DFT results

When cubic Cu₆MgAl (No. 225) is calculated with HISS+SOC, the cell volume per atom is 13 Å3/atom.